Calculated properties

formula  space group  case  method  result
TiWGe2Si2  C2  -  DFT-PBEsol  unit-cell parameter a 4.750 angstrom; unit-cell edge length b 8.422 angstrom; unit-cell edge length c 4.921 angstrom; volumetric mass density 8.332 g cm⁻³; average nearest-neighbor distance 2.542 angstrom; lattice parameter β (conventional cell) 118.7 degrees
Zr8S12TeSe3  -  sheet  DFT-HSE06  VBM depth below vacuum 6.20 eV